DFT results

Formula, Space group, Case, Functional, Remark, Result
α-quartz SiO₂(0001) slab at a geminal hydroxyl coverage of 9.7 OH/nm², -, "etch step (*O)2SiF2 + HF(g) + MeOH(g) → (*O)SiF3 + *OH + CH3OH(g) (HF breaking the Si-O back bond, with MeOH as the proton's relay), 1.44 nm² surface cell", rev-vdW-DF2//r2SCAN+rVV10, not checked against measurements; a better way to the gas may need less, energy required to desorb the volatile reaction product 0.47 eV
"CaO:Be (rock salt, 2 Be_Ca in 16 f.u.)", -, "unstressed P1̄ structure, one quasi-random configuration, a ≤ b ≤ c in pseudocubic notation", r2SCAN+rVV10, not checked against measurements, "lattice constant a 4.740 Å; cell parameter along the b axis 4.747 Å; c lattice parameter 4.760 Å; V_f.u. 26.74 Å³; largest deviation of α, β or γ from 90° 2.0 deg"
HfZrO4, Pc, "Ga on Hf's site next to Ta on Hf's site, polar orthorhombic phase, Hf and Zr in alternate (001) planes, charge +1, spin 1/2, about C1 symmetry, nucleus: Ga with 6 O at 1.97 to 2.05 Å, part of the defect, 2.02 Å from the atom with the most spin", hybrid DFT (HSE06), "a lower, rearranged state exists; the isotropic part lacks core polarization", smallest-magnitude principal value of the ⁶⁹Ga hyperfine tensor -81.1 MHz; ⁶⁹Ga A-tensor eigenvalue of intermediate magnitude -83.0 MHz; principal value of A(⁶⁹Ga) with the greatest magnitude -84.4 MHz
amorphous In-Zn oxide (In:Zn = 1:1), -, "In atom (bonded to 5 O; 2.83 Å from the defect) at interstitial H (charge +1; as a hydroxyl; nearest metals Zn at 2.5 Å, Zn at 2.6 Å, Zn at 2.6 Å, In at 2.6 Å and In at 2.8 Å)", LAK on r2SCAN geometries, "such values missed their lab check, which had only other elements; a learned potential made the glass; the sign means little, as η is near 1", ¹¹⁵In C_Q -250 MHz
the product complex of the gas-phase ligand exchange WH2(O)F2 + BH3 → WH3(O)F + BH2F, -, singlet, PW6B95-D3(BJ)//ωB97X-D3(BJ) (ωB97X-V for some structures), not checked against measurements, enthalpy relative to the separated reactants at 298 K -125.0 kJ/mol
PF₃-precovered Ir(111) (2.9 PF₃ per nm²) with adsorbed HI, -, surface cell area 1.03 nm², rev-vdW-DF2, -, closest I(ads)–Ir(surf) contact 2.68 Å; intramolecular I–H bond length of the adsorbed species 1.66 Å
a-Ga-Zn-O (cation ratio Ga:Zn = 2:1), -, "O atom (bonded to 3 Ga; 3.63 Å from the defect) at interstitial H (charge -1; as a hydroxyl; nearest metals Ga at 2.4 Å, Zn at 2.5 Å, Zn at 2.7 Å, Ga at 3.2 Å and Ga at 3.2 Å)", DFT (r2SCAN), "not checked against measurements; a learned potential made the glass; metals trap two of the electrons; without the cell's charged background, about 0.2 eV higher per unit of positive charge; with the core hole its sign may differ", "initial-state O 1s core-level shift (CLS) from the mean O binding energy in the defect-free film 0.48 eV; O 1s binding energy shift in the initial-state approximation, relative to the same atom without the defect -0.11 eV"
"aqueous Si–Ge hydrolysis (cluster: SiH₂(OH)-GeH₃, model for: SiGe, reagent: H2O, assisting species: NH₃)", -, "associative pathway, 3 additional explicit waters, etchant concentration 1 mol/L", ωB97M-V/SMD//B3LYP-D4, this method missed its lab check; ωB97M-V's barriers for Ge and SiGe are far above those from measured etch rates, "gas-phase electronic component of the free-energy barrier at 25 °C -26.4 kJ/mol; solvation part of ΔG_act (continuum model, T = 25 °C) 19.6 kJ/mol; zero-point energy contribution to the Gibbs free energy of activation at 25 °C 1.9 kJ/mol; ΔH_therm contribution to ΔG‡(25 °C) -1.8 kJ/mol; −TΔS contribution to ΔG‡ at 25 °C 55.8 kJ/mol"
amorphous HfO₂ with 6.7 OH groups/nm², -, "C atom (bonded to 3 H and C; the higher in binding energy of 2 such) of intact adsorbed iPrOH, at a coverage of 0.84/nm²", HSE06 ΔSCF on r2SCAN+rVV10 geometries, "not checked against measurements; one small patch, and a learned potential made the glass", "core-level C 1s binding-energy shift (relative to C bonded to 3 H and C in gaseous iPrOH, 1.52 Å from its heavy neighbour) -0.82 eV"
non-crystalline In–Ga–Zn oxide with [In]:[Ga]:[Zn] = 3:1:2, -, "O atom (bonded to 2 In, 1 Ga and 1 Zn; 2.83 Å from the defect) at interstitial H (charge -1; as a hydroxyl; nearest metals Ga at 2.3 Å, In at 2.6 Å, In at 2.8 Å, In at 2.8 Å and Ga at 3.0 Å)", HSE06 on r2SCAN geometries, "such values missed their lab check; a learned potential made the glass; it may ionize in a larger cell; metals trap two of the electrons, and in HSE06 such forms are almost never as stable as charge +1", oxygen-17 quadrupolar coupling C_Q 2.92 MHz
ZrO₂ in the polar orthorhombic Pca2_1 structure with S substituted on 6.25% of the anion sites, -, "Zr₃₂O₆₀S₄ cell at zero stress, coherent polarization reversal along the Pbcm pathway, O ions moving across the cation planes", DFT (r2SCAN), not checked against measurements, "barrier height for polarization switching 72.1 meV per formula unit; energy of the switched state referenced to the as-built state, dopants staying on the same sites -0.2 meV per formula unit; spontaneous polarization P_s (half the switched charge along c) 53.2 μC/cm²"
bare (101̄0) surface of GaN, -, "ordered monolayer of the phosphonic acid C10H6F17O3P (R-PO(OH)2 → RPO3H* + H*, R = 1H,1H,2H,2H-perfluorodecyl, H* on a surface anion), 2.03 molecules/nm², 1 per cell", rev-vdW-DF2, "this kind of calculation missed its lab check; such changes were mostly too negative; protons moved, so the layer isn't quite the equation's product", "work function change upon coating (vacuum level shift, no band bending) 0.59 eV"
AlN, -, "Mo incorporated on the Al sublattice, charge 0, spin 1/2, about Cs symmetry, nucleus: Mo with 5 N at 1.98 to 2.63 Å, part of the defect and with the most spin", r2SCAN on HSE06 geometries, the ground state is unsure, atomic spin population (Voronoi partitioning) 0.780 electrons
a single Co adatom on Ag(110), -, -, transition-state theory on r2SCAN+rVV10, "this method missed its lab check on barriers; the adatom is metastable, as it's lower once it enters or rearranges the surface; the prefactor is assumed, and may be tenfold off", rate constant k_ex(25 °C) per path for exchange with a surface atom 4.3e+07 s⁻¹; rate constant k_ex(100 °C) per path for exchange with a surface atom 3.9e+08 s⁻¹; rate constant k_ex(250 °C) per path for exchange with a surface atom 4.8e+09 s⁻¹; rate constant k_ex(400 °C) per path for exchange with a surface atom 1.9e+10 s⁻¹
platinum interstitial in amorphous NbN, -, "relaxation started from the biggest holes in the network, averaged over sites", DFT (r2SCAN), a learned potential made the glass, QTAIM charge of Pt at the saddle point of the hop with the smallest migration barrier -0.82 e; volume assigned to platinum by Bader partitioning at the transition state of the lowest-activation-energy hop 20.9 Å³; m_Pt at the transition state (TS) of the lowest-barrier hop 0 μ_B; nearest-neighbor distance of Pt at the saddle point of the lowest-barrier hop 2.22 Å
"Si₀.₅Ge₀.₅(100) with OH on the Si atom and H on the Ge atom of every dimer, alternating sides along the row", -, "band of the Si-O stretch of OH bonded to Si (mixed with the bend of OH bonded to Si; motion of the slab's own bonds; the higher in wavenumber of 2 such; 2 modes per cell) at the reacting site before the step O-H* + MoO2Cl2 → O-MoO2Cl* + HCl, cell area 1.2 nm²", DFT (PBEsol), one random arrangement of the alloy, intensity-weighted average harmonic wavenumber 856 cm⁻¹